1. underdense amorphous InGaZnO4 of density 4.75 g/cm³, O atom (bonded to 1 In and 2 Zn; 3.10 Å from the defect) at an O vacancy holding one H (charge -1; as H on metal; the missing O was bonded to 2 In and 1 Zn; nearest metals In at 1.4 Å, In at 2.4 Å, Zn at 2.6 Å, Ga at 3.1 Å and In at 3.7 Å): LAK on r²SCAN geometries (remark: such values missed their lab check; a learned potential made the glass; metals trap two of the electrons, and in HSE06 such forms are almost never as stable as charge +1) C_Q(¹⁷O) 4.43 MHz